Computed values

## BaRh3Ge2 in No. 191
r2SCAN+SOC results
remark: doubtful: the k-mesh, or the interpolation on it, may be too coarse
near-Fermi-level density of states (DOS, window half-width ≈ 0.2 eV): 0.265 states/eV per atom

## In3GaP2Sb2 in No. 160, (0001)-plane biaxial strain: +3.6%
TPSS results
near-Fermi-level density of states (DOS, window half-width ≈ 0.2 eV): 0.043 states/eV per atom